SrMgP3O2N5 (P21/c), Mg on Sr's site; r²SCAN with HSE06 band edges; (0/-) thermodynamic transition level above the valence band edge: 5.03 eV; (0/-) thermodynamic transition level below the conduction band edge: 0.59 eV
Li2MgBr4 (Cmmm), (010)-oriented surface, Br-terminated, with 2 Li beneath, from the bulk band edges; r2SCAN; ionization potential (IP): 7.3 eV
tetragonal scheelite BiVO4, Bi_i center; r²SCAN with HSE06 band edges; ZPL position for hole capture by a center of charge +2: 2.56 eV; Franck–Condon shift for hole capture at charge +2: 0.81 eV; average phonon energy ⟨ħω⟩ for hole trapping at a defect of charge +2: 74 meV; HR factor S, lower limit (h⁺ capture, charge state +2): 10.9; ΔE_b (classical, nonradiative hole capture, q = +2): 0.95 eV; photoluminescence peak energy for radiative recombination of a valence-band hole with the defect in charge state +2: 1.76 eV
AgCu2TaSe4 (P-42m), Se_i center; r²SCAN+rVV10 with HSE06 band edges; ZPL of the conduction-band-to-defect transition (initial charge state +1): 1.96 eV; structural relaxation energy after a defect of charge +1 captures an electron: 0.08 eV; luminescence band maximum for radiative capture of an electron by the defect with charge +1: 1.88 eV; luminescence band width at 300 K for capture of an electron by the defect with charge +1: 0.15 eV
sulvanite (Cu3VS4), (100)-oriented surface, terminated by half a layer of Cu, with 2 S beneath; r2SCAN; surface formation energy: 0.6 J/m²
YScN2 (P4/mmm), (001)-oriented surface, ScN-terminated, with YN beneath, from the bulk band edges; HSE06; CBM depth below vacuum: 3.7 eV
HfTi4Bi4 (I4/m), (110)-oriented surface, Bi-terminated, with Ti beneath; r2SCAN; WF: 4.0 eV
3R-AgScO2, Cl_O center; r²SCAN with HSE06 band edges (remark: further charges may be stable); (+/-) thermodynamic transition level above the valence band edge: 3.05 eV; (+/-) thermodynamic transition level below the conduction band edge: 0.46 eV
bixbyite In2O3 (Ia-3), F on O's site next to interstitial F; HSE06 (remark: F_i can rearrange into a lower defect); binding energy E_b for F_O⁺ + F_i⁰ -> (F_O–F_i)⁺ (positive means attraction): 0.20 eV; binding energy E_b for F_O⁺ + F_i⁻ -> (F_O–F_i)⁰ (positive means attraction): 0.87 eV
Cd2TeSe (I-42d), H_i center; HSE06 (remark: further charges may be stable); (+/-) thermodynamic transition level above the valence band edge: 1.45 eV; (+/-) thermodynamic transition level below the conduction band edge: 0.02 eV
MgHg2Cd2Se5 (I-4m2), (100)-oriented surface, MgHg2Cd2Se5-terminated, with MgHg2Cd2Se5 beneath, from the bulk band edges; HSE06; ionization potential (IP): 6.0 eV
YCuSe2 (P2/m), As_Se center, 2n site at (0.26, 0.5, 0.17), growth conditions most favorable to the defect; r²SCAN with HSE06 band edges (remark: further charges may be stable); ΔH_f (E_F = E_VBM + E_g/2): 1.20 eV